First-principles data

vdW-DF-cx run on Al5PSb4 [Imm2], neutral Sb-on-Al antisite (next to 2 P and 2 Sb), 70-atom cell, from the pure elements (remark: doubtful: it includes the strain energy of another functional's geometry) finished: E_f = 1.30 eV
r2SCAN run on La2Pt3InSi4 [P-4m2, tetragonal], neutral Pt on the Si site (site 2 of 3), 30-site supercell finished: near-Fermi-level density of states (DOS, window half-width ≈ 0.4 eV) = 0.316 states/eV per atom